DFT results

| Crystal | System | Theory | Remark | Result |
|---|---|---|---|---|
| OH-terminated m-HfO2(001) (7.6 bridging OH nm⁻²) | Hf atom (in C4H13HfN2O; bonded to 2 N and O, and to 3 O of the surface) of the adsorbed product of the step O-Hf(NMe2)3* + H2O → O-Hf(NMe2)2(OH)* + HNMe2 (earlier: Hf(NMe2)4 binds at O-H and loses NMe2 as HNMe2), adsorbate coverage of 0.95 per nm² | r2SCAN ΔSCF on r2SCAN+rVV10 geometries | its lab check passed, but had no case like this; the product may have lower forms; less sure for a transition metal in a compound | core-level Hf 4f7/2 binding-energy shift (relative to the substrate's own line) -0.61 eV; initial-state part of the Hf 4f7/2 shift (relative to the substrate's own line) -0.75 eV; final-state (screening) part of the Hf 4f7/2 shift (relative to the substrate's own line) 0.14 eV |
| hydroxylated α-cristobalite SiO2(101) (single silanols, 4.9 OH/nm²) | Hf atom (in C8H19HfN2O2; bonded to 2 N and 2 O, and to 2 O of the surface) of the adsorbed product of the step O-Hf(NEtMe)3* + AcOH → O-Hf(NEtMe)2(OAc)* + HNEtMe (earlier: Hf(NEtMe)4 binds at O-H and loses NEtMe as HNEtMe), adsorbate coverage of 0.61 per nm² | r2SCAN ΔSCF on r2SCAN+rVV10 geometries | not checked against measurements; the product may have lower forms; less sure for a transition metal in a compound | core-level Hf 4f7/2 binding-energy shift (relative to Hf bonded to 4 N in gaseous Hf(NEtMe)4) 0.99 eV; initial-state part of the Hf 4f7/2 shift (relative to Hf bonded to 4 N in gaseous Hf(NEtMe)4) 1.30 eV; final-state (screening) part of the Hf 4f7/2 shift (relative to Hf bonded to 4 N in gaseous Hf(NEtMe)4) -0.31 eV |